Calculated properties

r²SCAN run on Al2 Co1 Ni1 (#4), -3% strain along the [100] axis, no transverse cell relaxation finished: DOS within ~0.2 eV of EF = 0.703 states/eV per atom, E_strain = 10.66 meV per atom, σ (uniaxial, tension positive) = -9.992 GPa
TPSS run on PtAl (R-3m) finished: DOS within ~0.2 eV of EF = 0.269 states/eV per atom, mean Fermi velocity ⟨vF⟩ = 9.760 10⁵ m/s, ΔE (vs. P213 phase) = 251.4 meV per atom
GGA-PBE run on Ag3 Ir1 (#25) finished: DOS within ~0.2 eV of EF = 0.640 states/eV per atom, spin polarization near the Fermi level = -3.45 %, largest local magnetic moment (spin contribution) = 0.588 μ_B
GGA-PBE run on HfTa2NbC4 (Cmmm), -3% uniaxial strain along [100] finished: DOS within ~0.2 eV of EF = 0.317 states/eV per atom, E_strain = 16.08 meV per atom, σ (uniaxial, tension positive) = -15.48 GPa